CuGe₂La₂Pd (P6̄m2, hexagonal)
functional: DFT-r2SCAN
incompressibility: 87 GPa

YTi2Co3 (P4/mmm)
functional: DFT-r2SCAN
incompressibility: 125 GPa

Si₃Zr₅ (I4/mcm, tetragonal)
functional: DFT-r2SCAN
incompressibility: 131 GPa

Sc6Mg2CO (Fm-3m)
functional: DFT-r2SCAN
incompressibility: 88 GPa

Mg2GaCr3S8 (R-3m)
functional: DFT-r2SCAN
incompressibility: 86 GPa

CrW (Imma, orthorhombic)
functional: DFT-r2SCAN
incompressibility: 229 GPa

BaPdSe₂ (Cmcm, orthorhombic)
functional: r²SCAN+rVV10
incompressibility: 42 GPa

Cs₄F₁₀Zn₃ (Cmce, orthorhombic)
functional: DFT-r2SCAN
incompressibility: 38 GPa